Calculated properties

monoclinic UAgSmO₅ (P2₁/c)
functional: r²SCAN
density: 7.93 g/cc
energy above the convex hull of competing phases: 17 meV/atom

Ga3O4 (C2/c)
functional: r²SCAN
computed lowest direct bandgap: 3.09 eV

usovite-type Fe₂CoCaBa₂F₁₄
functional: r2SCAN+U
remark: the magnetic order is undecided
total magnetic moment per atom: 0.35 μB per atom

orthorhombic In₄FeMgO₈ (P222₁)
functional: r2SCAN+U
incompressibility: 158 GPa